Relaxed structures from a DFT study of these cases:
- a 2-atom Sb cluster on bare TiC(100)
- a single Sb adatom on bare TiC(100)
- a 3-atom Sb cluster on bare TiC(100)
- a 4-atom Sb cluster on bare TiC(100)
- a 5-atom Sb cluster on bare TiC(100)
- a 6-atom Sb cluster on bare TiC(100)

They can include metastable forms and reference structures, such as a clean host or a free molecule. Learned potentials proposed many of the starting structures, and made any amorphous part.

A slab (C52Sb6Ti52), relaxed in PBEsol with the first 52 atoms held:
110
Lattice="11.0156 0 0 0 11.0156 0 0 0 25" pbc="T T F"
C 0 0 2
Ti 2.118 0.424 2
C 4.237 0.847 2
Ti 6.355 1.271 2
C 8.474 1.695 2
Ti 10.592 2.118 2
C 1.695 2.542 2
Ti 3.813 2.966 2
C 5.932 3.389 2
Ti 8.05 3.813 2
C 10.168 4.237 2
Ti 1.271 4.66 2
C 3.389 5.084 2
Ti 5.508 5.508 2
C 7.626 5.932 2
Ti 9.745 6.355 2
C 0.847 6.779 2
Ti 2.966 7.202 2
C 5.084 7.626 2
Ti 7.202 8.05 2
C 9.321 8.474 2
Ti 0.424 8.897 2
C 2.542 9.321 2
Ti 4.66 9.745 2
C 6.779 10.168 2
Ti 8.897 10.592 2
Ti 0 0 4.16
C 2.118 0.424 4.16
Ti 4.237 0.847 4.16
C 6.355 1.271 4.16
Ti 8.474 1.695 4.16
C 10.592 2.118 4.16
Ti 1.695 2.542 4.16
C 3.813 2.966 4.16
Ti 5.932 3.389 4.16
C 8.05 3.813 4.16
Ti 10.168 4.237 4.16
C 1.271 4.66 4.16
Ti 3.389 5.084 4.16
C 5.508 5.508 4.16
Ti 7.626 5.932 4.16
C 9.745 6.355 4.16
Ti 0.847 6.779 4.16
C 2.966 7.202 4.16
Ti 5.084 7.626 4.16
C 7.202 8.05 4.16
Ti 9.321 8.474 4.16
C 0.424 8.897 4.16
Ti 2.542 9.321 4.16
C 4.66 9.745 4.16
Ti 6.779 10.168 4.16
C 8.897 10.592 4.16
Ti 2.128 0.419 6.288
C 4.238 0.848 6.302
Ti 6.354 1.271 6.263
C 8.473 1.696 6.313
Ti 10.584 2.125 6.294
C 1.695 2.542 6.328
Ti 3.818 2.961 6.281
C 5.927 3.388 6.3
Ti 8.049 3.815 6.258
C 10.165 4.237 6.304
Ti 1.268 4.665 6.284
C 3.389 5.084 6.309
Ti 5.512 5.511 6.262
C 7.622 5.933 6.297
Ti 9.741 6.36 6.259
C 0.848 6.779 6.296
Ti 2.966 7.203 6.256
C 5.086 7.629 6.298
Ti 7.204 8.05 6.28
C 9.32 8.471 6.304
Ti 0.425 8.895 6.263
C 2.545 9.321 6.298
Ti 4.663 9.739 6.26
C 6.784 10.166 6.301
Ti 8.891 10.586 6.286
C 0.001 11.014 6.327
Ti 5.957 3.402 8.347
Ti 3.423 5.133 8.345
Ti 7.626 5.907 8.346
Ti 0.841 6.808 8.345
Ti 5.057 7.624 8.348
C 2.121 0.41 8.443
Ti 4.29 0.804 8.359
Ti 8.421 1.724 8.371
Ti 1.693 2.546 8.413
Ti 10.114 4.286 8.352
C 1.276 4.675 8.437
C 7.199 8.044 8.408
Ti 9.358 8.434 8.37
Ti 2.562 9.28 8.351
C 4.668 9.741 8.447
Ti 6.743 10.183 8.368
C 8.893 10.589 8.434
Ti 0.007 10.968 8.37
C 6.351 1.276 8.454
C 10.587 2.122 8.469
C 3.816 2.973 8.46
C 8.019 3.833 8.453
C 5.504 5.511 8.473
C 9.745 6.352 8.452
C 2.981 7.212 8.459
C 0.443 8.868 8.463
Sb 7.227 8.067 10.539
Sb 2.305 0.333 10.582
Sb 10.476 2.327 10.606
Sb 3.854 2.84 10.598
Sb 1.154 4.773 10.576
Sb 8.851 10.497 10.572

A slab (C52Sb6Ti52), relaxed in RPBE with the first 52 atoms held:
110
Lattice="11.0156 0 0 0 11.0156 0 0 0 25" pbc="T T F"
C 0 0 2
Ti 2.118 0.424 2
C 4.237 0.847 2
Ti 6.355 1.271 2
C 8.474 1.695 2
Ti 10.592 2.118 2
C 1.695 2.542 2
Ti 3.813 2.966 2
C 5.932 3.389 2
Ti 8.05 3.813 2
C 10.168 4.237 2
Ti 1.271 4.66 2
C 3.389 5.084 2
Ti 5.508 5.508 2
C 7.626 5.932 2
Ti 9.745 6.355 2
C 0.847 6.779 2
Ti 2.966 7.202 2
C 5.084 7.626 2
Ti 7.202 8.05 2
C 9.321 8.474 2
Ti 0.424 8.897 2
C 2.542 9.321 2
Ti 4.66 9.745 2
C 6.779 10.168 2
Ti 8.897 10.592 2
Ti 0 0 4.16
C 2.118 0.424 4.16
Ti 4.237 0.847 4.16
C 6.355 1.271 4.16
Ti 8.474 1.695 4.16
C 10.592 2.118 4.16
Ti 1.695 2.542 4.16
C 3.813 2.966 4.16
Ti 5.932 3.389 4.16
C 8.05 3.813 4.16
Ti 10.168 4.237 4.16
C 1.271 4.66 4.16
Ti 3.389 5.084 4.16
C 5.508 5.508 4.16
Ti 7.626 5.932 4.16
C 9.745 6.355 4.16
Ti 0.847 6.779 4.16
C 2.966 7.202 4.16
Ti 5.084 7.626 4.16
C 7.202 8.05 4.16
Ti 9.321 8.474 4.16
C 0.424 8.897 4.16
Ti 2.542 9.321 4.16
C 4.66 9.745 4.16
Ti 6.779 10.168 4.16
C 8.897 10.592 4.16
Ti 2.122 0.416 6.318
Ti 6.354 1.276 6.337
C 8.475 1.696 6.345
Ti 10.587 2.121 6.305
Ti 3.818 2.96 6.328
Ti 8.047 3.812 6.301
C 10.167 4.238 6.334
Ti 1.255 4.663 6.349
Ti 5.513 5.515 6.312
C 7.625 5.937 6.326
Ti 9.743 6.359 6.315
Ti 2.967 7.2 6.348
C 5.084 7.632 6.34
Ti 7.208 8.052 6.299
C 9.323 8.474 6.345
Ti 4.662 9.745 6.318
C 6.781 10.173 6.348
Ti 8.9 10.589 6.313
C 0.002 11.011 6.346
C 4.239 0.853 6.362
C 1.698 2.544 6.364
C 5.932 3.389 6.353
C 3.386 5.088 6.366
C 0.849 6.776 6.395
Ti 0.42 8.888 6.357
C 2.54 9.312 6.38
Ti 11.011 0.035 8.431
Ti 8.503 1.696 8.446
Ti 10.098 4.238 8.435
Ti 7.626 5.941 8.421
Ti 5.142 7.659 8.433
Ti 6.795 10.15 8.442
Ti 4.224 0.809 8.482
C 6.367 1.272 8.523
C 10.582 2.098 8.549
Ti 1.67 2.498 8.45
Ti 5.978 3.436 8.464
C 8.053 3.838 8.536
Ti 3.43 5.079 8.452
C 5.552 5.523 8.545
Ti 0.792 6.758 8.549
C 7.205 8.063 8.542
Ti 9.279 8.464 8.464
Ti 2.567 9.346 8.494
C 4.664 9.748 8.548
C 2.121 0.414 8.554
C 3.808 2.972 8.585
C 1.259 4.644 8.614
C 9.709 6.355 8.555
C 0.429 8.898 8.587
C 8.894 10.602 8.557
C 2.975 7.183 8.658
Sb 6.334 1.346 10.701
Sb 3.888 3.086 10.776
Sb 0.63 4.313 10.767
Sb 3.704 6.798 10.755
Sb 10.951 9.091 10.753
Sb 1.132 6.842 12.076

A slab (C52Sb6Ti52), relaxed in PBEsol with the first 52 atoms held:
110
Lattice="11.0156 0 0 0 11.0156 0 0 0 25" pbc="T T F"
C 0 0 2
Ti 2.118 0.424 2
C 4.237 0.847 2
Ti 6.355 1.271 2
C 8.474 1.695 2
Ti 10.592 2.118 2
C 1.695 2.542 2
Ti 3.813 2.966 2
C 5.932 3.389 2
Ti 8.05 3.813 2
C 10.168 4.237 2
Ti 1.271 4.66 2
C 3.389 5.084 2
Ti 5.508 5.508 2
C 7.626 5.932 2
Ti 9.745 6.355 2
C 0.847 6.779 2
Ti 2.966 7.202 2
C 5.084 7.626 2
Ti 7.202 8.05 2
C 9.321 8.474 2
Ti 0.424 8.897 2
C 2.542 9.321 2
Ti 4.66 9.745 2
C 6.779 10.168 2
Ti 8.897 10.592 2
Ti 0 0 4.16
C 2.118 0.424 4.16
Ti 4.237 0.847 4.16
C 6.355 1.271 4.16
Ti 8.474 1.695 4.16
C 10.592 2.118 4.16
Ti 1.695 2.542 4.16
C 3.813 2.966 4.16
Ti 5.932 3.389 4.16
C 8.05 3.813 4.16
Ti 10.168 4.237 4.16
C 1.271 4.66 4.16
Ti 3.389 5.084 4.16
C 5.508 5.508 4.16
Ti 7.626 5.932 4.16
C 9.745 6.355 4.16
Ti 0.847 6.779 4.16
C 2.966 7.202 4.16
Ti 5.084 7.626 4.16
C 7.202 8.05 4.16
Ti 9.321 8.474 4.16
C 0.424 8.897 4.16
Ti 2.542 9.321 4.16
C 4.66 9.745 4.16
Ti 6.779 10.168 4.16
C 8.897 10.592 4.16
Ti 2.121 0.415 6.27
C 4.238 0.851 6.308
Ti 6.354 1.276 6.287
C 8.475 1.696 6.295
Ti 10.585 2.12 6.261
C 1.696 2.542 6.309
Ti 3.819 2.958 6.277
C 5.934 3.391 6.299
Ti 8.047 3.812 6.256
C 10.164 4.237 6.283
Ti 1.253 4.662 6.297
C 3.388 5.088 6.303
Ti 5.516 5.517 6.265
C 7.625 5.938 6.279
Ti 9.742 6.359 6.268
C 0.848 6.776 6.336
Ti 2.969 7.202 6.299
C 5.086 7.633 6.288
Ti 7.209 8.052 6.255
C 9.322 8.473 6.293
Ti 0.42 8.888 6.303
C 2.541 9.313 6.324
Ti 4.663 9.745 6.271
C 6.781 10.173 6.298
Ti 8.899 10.589 6.269
C 0.002 11.012 6.296
Ti 11.011 0.035 8.342
Ti 10.096 4.237 8.339
Ti 3.429 5.077 8.343
Ti 7.627 5.94 8.334
Ti 5.144 7.66 8.34
Ti 4.221 0.81 8.382
C 6.366 1.273 8.406
Ti 8.502 1.697 8.356
C 10.581 2.098 8.45
Ti 1.671 2.498 8.354
Ti 5.976 3.438 8.365
C 8.052 3.838 8.437
C 5.551 5.524 8.446
Ti 0.794 6.758 8.442
C 7.207 8.064 8.439
Ti 9.279 8.463 8.364
Ti 2.567 9.345 8.395
C 4.664 9.749 8.446
Ti 6.794 10.151 8.352
C 2.12 0.414 8.45
C 3.806 2.972 8.452
C 1.264 4.646 8.48
C 9.709 6.354 8.455
C 2.974 7.182 8.522
C 0.433 8.896 8.454
C 8.894 10.601 8.46
Sb 6.306 1.365 10.535
Sb 3.88 3.097 10.598
Sb 0.676 4.335 10.588
Sb 3.686 6.8 10.577
Sb 10.985 9.07 10.573
Sb 1.143 6.841 11.848
